Crystal & Space group & Functional & Computed energy gap [eV] \\
\hline
La6Ni4N6Sb3P & Amm2 & DFT-PBEsol & 0.00 \\
Pd2Se3 & R-3c & PBEsol+DMFT & 0.00 \\